Calculated properties

LiMg2FeTe4 (I-42m); DFT (r2SCAN); density 4.04 g/cm³; energy above competing phases 65 meV/atom; cohesive energy 3.07 eV/atom